Calculations on a surface Ta atom (bonded to 3 N, and to F and Mo of the adsorbate; 0.1 Å above the adsorbate-free surface's top heavy atom) beside reacted MoF6 (split into F4Mo (on Ta) and 2 × F (on Ta)) on bare θ-TaN(0001), ending in Ta (coverage 1.12 per nm²) with RPBE ΔSCF on r2SCAN+rVV10 geometries (remark: its lab check passed, but had no case like this; the surface is metastable, as it has a lower form; other products may be lower) yield a core-level Ta 4f7/2 binding-energy shift (relative to the substrate's own line) of -0.49 eV.